Calculated properties

[transition-state theory on HSE06-D3(BJ)//r2SCAN+rVV10] Si0.5Ge0.5(100)-(2×1), with one Cl on each dimer atom, B2H6 adsorbed, 1.22 nm² cell (remark: not checked against measurements; one random arrangement of the alloy): log10 of the rate coefficient for molecular desorption in s⁻¹ at 150 °C = 12.9
[transition-state theory on ωB97M-V//r2SCAN+rVV10] amorphous HfO2 surface bearing 6.7 OH groups per nm², HfI4 adsorbed on a full inhibitor layer of trimethoxy(propyl)silane (bound by Si(nPr)(OMe)3 + H* → SiC5H13O2* + CH4O; 2.5 per nm²), 1.19 nm² periodic slab model (remark: not checked against measurements; one patch of a glass that a learned potential made; with estimated vibrations): log10 of the rate coefficient for molecular desorption in s⁻¹ at 150 °C = 11.3, log10 of the rate coefficient for molecular desorption in s⁻¹ at 250 °C = 12.5
[transition-state theory on rev-vdW-DF2//r2SCAN+rVV10] bare Ru(0001), tricarbonyl(trimethylenemethane)ruthenium adsorbed on a full inhibitor layer of methanesulfonic acid (bound by MeSO3H → CH3SO3* + ½ H2; 5.7 per nm²), less one molecule per cell,, 1.57 nm² cell (remark: not checked against measurements; with estimated vibrations): log10 of the rate coefficient for molecular desorption in s⁻¹ at 150 °C = 12.3
[transition-state theory on optB88-vdW//r2SCAN+rVV10] H-passivated Si(100)-2×1 with each dimer atom bonded to one H, trimethoxy(propyl)silane adsorbed, 1.18 nm² periodic slab model (remark: not checked against measurements): log10 of the rate coefficient for molecular desorption in s⁻¹ at 150 °C = 10.7, log10 of the rate coefficient for molecular desorption in s⁻¹ at 250 °C = 12.1, log10 of the rate coefficient for molecular desorption in s⁻¹ at 350 °C = 13.0
[transition-state theory on optB88-vdW//r2SCAN+rVV10] amorphous SiO2 (4.1 OH per nm²) with Ru(tmm)(CO)3 chemisorbed as O-Ru(CO)3(tmm·H)* via H transfer from O-H* to the tmm ligand, H2 adsorbed, 1.45 nm² periodic slab model (remark: not checked against measurements; one patch of a glass that a learned potential made; the slab has a lower form): log10 of the rate coefficient for molecular desorption in s⁻¹ at 150 °C = 12.9, log10 of the rate coefficient for molecular desorption in s⁻¹ at 250 °C = 13.0, log10 of the rate coefficient for molecular desorption in s⁻¹ at 350 °C = 13.1, log10 of the rate coefficient for molecular desorption in s⁻¹ at 450 °C = 13.1
[transition-state theory on optB88-vdW//r2SCAN+rVV10] amorphous TiO2 with 4.1 OH per nm², carrying the product of O-H* + MoF6 → O-MoF5* + HF (with that O pulled off the surface in the product's settled form), H2 adsorbed, 1.46 nm² cell (remark: not checked against measurements; one patch of a glass that a learned potential made; the precursor's own reaction is doubtful; the reference surface relaxed to a lower form): log10 of the rate coefficient for molecular desorption in s⁻¹ at 150 °C = 12.2, log10 of the rate coefficient for molecular desorption in s⁻¹ at 250 °C = 12.1, log10 of the rate coefficient for molecular desorption in s⁻¹ at 350 °C = 12.0, log10 of the rate coefficient for molecular desorption in s⁻¹ at 450 °C = 11.9
[transition-state theory on optB88-vdW//r2SCAN+rVV10] amorphous Al2O3 surface bearing 7.2 OH groups per nm², bis(ethylbenzene)molybdenum adsorbed on a full inhibitor layer of acetic acid (bound by AcOH + OH* → C2H3O2* + H2O; 5.4 per nm²), less one molecule per cell,, 1.11 nm² periodic slab model (remark: not checked against measurements; one patch of a glass that a learned potential made; the reference layer relaxed to a lower form; the slab has a lower form; with estimated vibrations): log10 of the rate coefficient for molecular desorption in s⁻¹ at 150 °C = 8.5, log10 of the rate coefficient for molecular desorption in s⁻¹ at 250 °C = 10.4, log10 of the rate coefficient for molecular desorption in s⁻¹ at 350 °C = 11.7
[transition-state theory on optB88-vdW//r2SCAN+rVV10] NH2/NH-terminated amorphous Si3N4 (4.3 NH2/nm², 4.3 NH/nm²), tricarbonyl(trimethylenemethane)ruthenium adsorbed on a full inhibitor layer of benzenethiol (bound by PhSH + NH2* → C6H5S* + NH3; 3.4 per nm²), 1.16 nm² periodic slab model (remark: not checked against measurements; one patch of a glass that a learned potential made; the slab has a lower form; with estimated vibrations): log10 of the rate coefficient for molecular desorption in s⁻¹ at 150 °C = 11.2, log10 of the rate coefficient for molecular desorption in s⁻¹ at 250 °C = 12.5
[transition-state theory on rev-vdW-DF2//r2SCAN+rVV10] amorphous Ta2O5 surface bearing 4.7 OH groups per nm², tricarbonyl(trimethylenemethane)ruthenium adsorbed on a full inhibitor layer of trimethoxy(propyl)silane (bound by Si(nPr)(OMe)3 + H* → SiC5H13O2* + CH4O; 1.6 per nm²), less one molecule per cell,, 1.27 nm² periodic slab model (remark: not checked against measurements; one patch of a glass that a learned potential made; the slab has a lower form; with estimated vibrations): log10 of the rate coefficient for molecular desorption in s⁻¹ at 150 °C = 12.0
[transition-state theory on r2SCAN+rVV10] Cu(111) (clean surface), tetrakis(dimethylamido)hafnium adsorbed on a full inhibitor layer of benzenethiol (bound by PhSH → C6H5S* + ½ H2; 5.4 per nm²), 1.48 nm² periodic slab model (remark: not checked against measurements; with estimated vibrations): log10 of the rate coefficient for molecular desorption in s⁻¹ at 150 °C = 12.6
[transition-state theory on optB88-vdW//r2SCAN+rVV10] native oxide of tungsten, modeled as amorphous WO3 with 4.1 OH per nm², tricarbonyl(trimethylenemethane)ruthenium adsorbed on a full inhibitor layer of trimethoxy(propyl)silane (bound by Si(nPr)(OMe)3 + H* → SiC5H13O2* + CH4O; 2.0 per nm²), 1.46 nm² periodic slab model (remark: not checked against measurements; one patch of a glass that a learned potential made; with estimated vibrations): log10 of the rate coefficient for molecular desorption in s⁻¹ at 150 °C = 10.2, log10 of the rate coefficient for molecular desorption in s⁻¹ at 250 °C = 11.6, log10 of the rate coefficient for molecular desorption in s⁻¹ at 350 °C = 12.5
[transition-state theory on optB88-vdW//r2SCAN+rVV10] clean (100) surface of TiN, (2,4-dimethylpentadienyl)(ethylcyclopentadienyl)ruthenium adsorbed on a full inhibitor layer of butanethiol (bound by BuSH → C4H9S* + ½ H2; 5.6 per nm²), less one molecule per cell,, 1.78 nm² periodic slab model (remark: not checked against measurements; its electronic state is in doubt; the reference layer relaxed to a lower form; with estimated vibrations): log10 of the rate coefficient for molecular desorption in s⁻¹ at 150 °C = 11.1, log10 of the rate coefficient for molecular desorption in s⁻¹ at 250 °C = 12.6
[transition-state theory on optB88-vdW//r2SCAN+rVV10] bare Mo(110), bis(ethylbenzene)molybdenum adsorbed on a full inhibitor layer of butanethiol (bound by BuSH → C4H9S* + ½ H2; 5.9 per nm²), less one molecule per cell,, 1.54 nm² cell (remark: not checked against measurements; a structure isn't fully relaxed; with estimated vibrations): log10 of the rate coefficient for molecular desorption in s⁻¹ at 150 °C = 9.5, log10 of the rate coefficient for molecular desorption in s⁻¹ at 250 °C = 11.3, log10 of the rate coefficient for molecular desorption in s⁻¹ at 350 °C = 12.4
[transition-state theory on optB88-vdW//r2SCAN+rVV10] Cu2O(100) with a bridging OH density of 5.6 nm⁻², as a model of the native oxide on Cu, tricarbonyl(trimethylenemethane)ruthenium adsorbed on a full inhibitor layer of acetic acid (bound by AcOH + OH* → C2H3O2* + H2O; 5.6 per nm²), 1.43 nm² periodic slab model (remark: not checked against measurements; with estimated vibrations): log10 of the rate coefficient for molecular desorption in s⁻¹ at 150 °C = 12.1
[transition-state theory on r2SCAN+rVV10] W(110) (clean surface), tetrakis(ethylmethylamido)hafnium adsorbed on a full inhibitor layer of (dimethylamino)trimethylsilane (bound by SiMe3(NMe2) → SiC5H14N* + ½ H2; 2.0 per nm²), 1.48 nm² periodic slab model (remark: not checked against measurements; with estimated vibrations): log10 of the rate coefficient for molecular desorption in s⁻¹ at 150 °C = 12.4
[transition-state theory on optB88-vdW//r2SCAN+rVV10] Ge(100)-(2×1), with one H on each dimer atom, PH3 adsorbed, 1.28 nm² cell (remark: not checked against measurements): log10 of the rate coefficient for molecular desorption in s⁻¹ at 150 °C = 12.3, log10 of the rate coefficient for molecular desorption in s⁻¹ at 250 °C = 12.7, log10 of the rate coefficient for molecular desorption in s⁻¹ at 350 °C = 12.9, log10 of the rate coefficient for molecular desorption in s⁻¹ at 450 °C = 13.1
[transition-state theory on rev-vdW-DF2//r2SCAN+rVV10] amorphous MoO3 with 4.1 OH per nm² (a model of molybdenum's native oxide), MoCl5 adsorbed on a full inhibitor layer of 3-hexyne (bound by hexyne + H* → C6H11*; 2.7 per nm²), 1.46 nm² cell (remark: not checked against measurements; one patch of a glass that a learned potential made; with estimated vibrations): log10 of the rate coefficient for molecular desorption in s⁻¹ at 250 °C = 13.0
[transition-state theory on optB88-vdW//r2SCAN+rVV10] bare Co(0001), MoO2Cl2 adsorbed on a full inhibitor layer of butanethiol (bound by BuSH → C4H9S* + ½ H2; 6.1 per nm²), 1.47 nm² cell (remark: not checked against measurements; with estimated vibrations): log10 of the rate coefficient for molecular desorption in s⁻¹ at 250 °C = 12.2
[transition-state theory on optB88-vdW//r2SCAN+rVV10] AlN(0001) with a mixed 3:1 NH2:NH3 termination, one group on every top Al atom, tetrakis(dimethylamido)hafnium adsorbed, 1.00 nm² periodic slab model (remark: not checked against measurements; the polar slab has an unscreened field): log10 of the rate coefficient for molecular desorption in s⁻¹ at 150 °C = 9.5, log10 of the rate coefficient for molecular desorption in s⁻¹ at 250 °C = 11.5, log10 of the rate coefficient for molecular desorption in s⁻¹ at 350 °C = 12.8